We ran HSE06 on Hg2Cd4S3Se3 in P3m1 (-0.8% biaxial strain in the (0001) plane) and found that its V/N is 27 Å³ per atom.
When AlAg3La2 in #69 is calculated with HSE06 (remark: doubtful: it includes the strain energy of another functional's geometry), the ΔH_f is -0.3 eV per atom.